Simulation summary

- amorphous InGaZnO4 (quenching rate = 270 K/ps) with one O atom replaced by N, host O site with Ga/Zn/Zn/In neighbours originally at 1.90/1.98/2.05/2.19 Å: DD-PBE0 (remark: a learned potential made the glass; not checked against measurements, and a related check on crystals missed; one site in one model) O vacancy filling energy relative to ½N2 (q = 0 empty, q = -1 filled, E_F at the CBM, negative if exothermic) -0.76 eV, O vacancy filling energy relative to ½N2 (q = +2 empty, q = -1 filled, E_F at the CBM, negative if exothermic) -0.59 eV